At the HSE level, Mo_Al in w-AlN (charge 0, spin 1/2, about Cs symmetry, nucleus: Al with 4 N at 1.87 to 1.89 Å, 3.19 Å from the atom with the most spin, mean of 2 alike) (remark: the ground state is unsure; the isotropic part lacks core polarization) shows a ²⁷Al principal hyperfine constant Aii (smallest in magnitude) of 2.44 MHz, an intermediate-magnitude principal value of the ²⁷Al hyperfine tensor of 3.08 MHz and a ²⁷Al principal hyperfine constant Aii (largest in magnitude) of 4.35 MHz.
According to HSE, Hf on Al's site next to Hf on Al's site in alpha-Al2O3 (R-3c) (charge -1, spin 1/2, about Ci symmetry, nucleus: Al with 6 O at 1.83 to 1.99 Å, 3.23 Å from the atom with the most spin, mean of 2 alike) (remark: the isotropic part lacks core polarization) has a ²⁷Al principal hyperfine constant Aii (smallest in magnitude) of 19.6 MHz, an intermediate-magnitude principal value of the ²⁷Al hyperfine tensor of 19.9 MHz and a ²⁷Al principal hyperfine constant Aii (largest in magnitude) of 21.1 MHz.